Simulation summary

Within r2SCAN+rVV10, an unsupported (101) nanosheet comprising 7 cationic layers of m-ZrO2 (P21/c) (bare surfaces) (remark: not checked against measurements; the k-mesh can miss a band edge) is found to have an ionisation energy (mean of both faces) of 6.39 eV, an electron affinity (mean of both faces) of 1.95 eV and a calculated band gap (counting any surface states) of 4.4 eV.
Within HSE06 on r2SCAN+rVV10 geometries, an unsupported (-101) nanosheet comprising 8 cationic layers of m-HfO2 (P21/c) (biaxial strain ε = -3%, bare surfaces) (remark: not checked against measurements; the k-mesh can miss a band edge) is found to have an ionisation energy (mean of both faces) of 7.36 eV, an electron affinity (mean of both faces) of 1.89 eV and a calculated band gap (counting any surface states) of 5.5 eV.
a vacuum-separated Hf0.5Zr0.5O2 (001) slab containing 6 cation planes and constructed from the nonpolar orthorhombic structure (space group Pbcn) (5.0 x 5.7 x 5.2 Å reference cell for hkl, interleaved Hf and Zr planes, top and bottom surfaces each with 1 H2O adsorbed per 28 Å² cell) was studied in one-shot HSE06 on r2SCAN+rVV10 orbitals and geometries (remark: not checked against measurements; sensitive to the arrangement of H; the k-mesh can miss a band edge), where its ionisation energy (mean of both faces) equals 7.23 eV, its electron affinity (mean of both faces) equals 1.34 eV and its calculated band gap (counting any surface states) equals 5.9 eV.
Within one-shot HSE06 on r2SCAN+rVV10 orbitals and geometries, a freestanding anatase-phase (I41/amd) TiO2 nanosheet with (112) faces and 8 cation layers (bare surfaces) (remark: this method missed its lab check; the k-mesh can miss a band edge) is found to have an ionisation energy (from the bulk band edge, mean of both faces) of 8.87 eV.